Computed values

Formula	Symmetry	Case	Theory	Remark	Result
AgZn2AlO4	I-42m	-	r2SCAN	-	ΔHf -1.85 eV/atom
CdHfN2	R-3m	-	SevenNet-l3i5 (machine-learned potential)	-	wavenumber of the lowest-lying optical phonon at the Brillouin zone centre (negative if imaginary) 52.90 cm-1
Hf4GeSi	I422	-	r2SCAN	-	mean atomic volume 18.9 Å³ per atom
ZrZnAg	P4/nmm	-	vdW-DF	doubtful: it includes the strain energy of another functional's geometry	ΔHf -0.09 eV/atom
YIn2Te2S2	Cm	on the lattice of ScIn2Te2S2	BEEF-vdW	-	density of states within about 0.2 eV of the Fermi energy 0.323 states/eV per atom
V3N	P6_322	-	r2SCAN+rVV10	-	density of states within about 0.2 eV of the Fermi energy 1.104 states/eV per atom
In4SeS3	Cm	-	r2SCAN	-	calculated direct band gap 1.095 eV
KMg4Sb3	R-3m	+1% biaxial strain in the (0001) plane	WC	-	strain energy 1.619 meV atom⁻¹; mean in-plane stress (negative in compression) 0.812 GPa
Ti6HfNb2In3	Cmmm	-1.2% biaxial strain in the (001) plane	LDA	-	density of states within about 0.4 eV of the Fermi energy 1.196 states/eV per atom
BaSr2CaO4	Cmmm	-	MACE-MPA-0 (machine-learned potential)	-	mean atomic volume 17.7 Å³ per atom
ZnGa7	Fm-3m	-	HSE06	-	calculated electronic band gap 0.00 eV
BaSrCdAs2	Cmc2_1	-3% biaxial strain in the (001) plane, other dimensions held	HSE06	-	calculated electronic band gap 1.30 eV